DFT results

When an unsupported ultrathin film of rutile-phase TiO$_{2}$ (P42/mnm) consisting of 6 cation planes parallel to (100) (after in-plane lattice relaxation, areas referred to the as-cut slab, bare surfaces) is calculated with HSE06 on r2SCAN+rVV10 geometries (remark: not checked against measurements; these methods wrongly put other TiO2 phases below rutile), the energy relative to bulk rutile (P42/mnm) is 204.3 meV per cation.